First-principles data

## MoRh2 [#63]
HSE12 results
average DOS within approximately ±0.4 eV of the Fermi level: 0.505 states/eV per atom

## Ba3ScTa2O9 [#164], F incorporated on the O sublattice (FO) (next to 2 Ta), 1/18 substitution
vdW-DF2 results
average DOS within approximately ±0.4 eV of the Fermi level: 0.281 states/eV per atom

## SrPt2Cd4 [#136], neutral Sr on the Pt site (SrPt), calculated in a cell of 28 atoms
hybrid DFT (HSE06) results
average DOS within approximately ±0.4 eV of the Fermi level: 0.320 states/eV per atom

## Pd6SiSb2 [P31m]
rMS-RPBEl results
average DOS within approximately ±0.4 eV of the Fermi level: 0.347 states/eV per atom

## FePt2Ni [#123]
N12 results
average DOS within approximately ±0.4 eV of the Fermi level: 1.047 states/eV per atom
electron spin polarization in an energy window around EF: -52.20 %
maximum local spin moment: 2.963 μ_B

## La2Rh3Zn [#166]
DFT (LDA) results
average DOS within approximately ±0.4 eV of the Fermi level: 0.475 states/eV per atom

## TiBiAl2O6 [#146], neutral interstitial Li (Li_i), calculated in a cell of 40 atoms
DFT (LDA) results
remark: doubtful: the run may have ended in a false, metastable or unconverged electronic or spin state
average DOS within approximately ±0.4 eV of the Fermi level: 0.434 states/eV per atom
electron spin polarization in an energy window around EF: 60.01 %
net magnetic moment of the simulation cell (spin only): 3.798 μ_B
maximum local spin moment: 1.020 μ_B

## Y2AuZn3Ga4 [#21]
HISS results
average DOS within approximately ±0.4 eV of the Fermi level: 0.266 states/eV per atom

## Ba4N2F [R-3m], C substituting for N, 1 in 8
DFT (PBEsol) results
average DOS within approximately ±0.4 eV of the Fermi level: 0.308 states/eV per atom

## Ba2GaBi5 [#107], neutral Ba vacancy defect (VBa), calculated in a cell of 32 atoms
HSE12s results
average DOS within approximately ±0.4 eV of the Fermi level: 0.456 states/eV per atom

## Sc3Pt2Au [#123]
DFT (PBEsol) results
average DOS within approximately ±0.4 eV of the Fermi level: 0.664 states/eV per atom

## RuIrCu2Al8 [#89], Ag incorporated on the Cu sublattice (AgCu) (next to 8 Al and 2 Ru), 1/8 substitution
DFT (r2SCAN) results
average DOS within approximately ±0.4 eV of the Fermi level: 0.409 states/eV per atom

## Cu3Au-type TaIr3
hybrid DFT (HSE06) results
average DOS within approximately ±0.4 eV of the Fermi level: 0.224 states/eV per atom

## Rh3CuAl4 [Pmmm], neutral Rh-on-Al antisite (next to 8 Rh), 32-atom cell
hybrid DFT (HSE06) results
average DOS within approximately ±0.4 eV of the Fermi level: 0.347 states/eV per atom

## Ti5Co [#194], neutral Co vacancy defect (VCo), calculated in a cell of 36 atoms
DFT (r2SCAN) results
remark: doubtful: the average over energy may be far from the value at the Fermi level itself, and can even change the other way
average DOS within approximately ±0.4 eV of the Fermi level: 1.174 states/eV per atom

## FeNiAl2 [#123], Au incorporated on the Ni sublattice (AuNi), 1/8 substitution
HISS results
average DOS within approximately ±0.4 eV of the Fermi level: 0.195 states/eV per atom

## Pd13B2 [#2]
DFT (PBEsol) results
average DOS within approximately ±0.4 eV of the Fermi level: 1.027 states/eV per atom

## TaNb7N4 [#156], neutral Nb on the Ta site (NbTa), calculated in a cell of 48 atoms
hybrid DFT (HSE06) results
average DOS within approximately ±0.4 eV of the Fermi level: 0.342 states/eV per atom

## TlTe [#15], In incorporated on the Tl sublattice (InTl), 1/16 substitution
hybrid DFT (HSE06) results
remark: doubtful
average DOS within approximately ±0.4 eV of the Fermi level: 0.196 states/eV per atom

## AuCu4 [#71]
hybrid DFT (HSE06) results
average DOS within approximately ±0.4 eV of the Fermi level: 0.225 states/eV per atom

## Hf3Zr3MnSn2 [#189], As incorporated on the Sn sublattice (AsSn), As doping level: 25%
DFT (LDA) results
average DOS within approximately ±0.4 eV of the Fermi level: 1.012 states/eV per atom

## TaMn2B4 [#71], P incorporated on the B sublattice (PB) (3-fold site), 1/20 substitution
DFT (PBEsol) results
average DOS within approximately ±0.4 eV of the Fermi level: 0.378 states/eV per atom
net magnetic moment of the simulation cell (spin only): 17.86 μ_B
maximum local spin moment: 1.895 μ_B

## Ga3BN2As2 [Cm], neutral As vacancy (next to 2 B and 2 Ga), 32-atom cell
DFT (PBEsol) results
average DOS within approximately ±0.4 eV of the Fermi level: 0.142 states/eV per atom

## Ge10Si5C [#1], neutral Ge vacancy defect (VGe) (site 5 of 10), calculated in a cell of 32 atoms
r²SCAN+D3(BJ) results
average DOS within approximately ±0.4 eV of the Fermi level: 0.156 states/eV per atom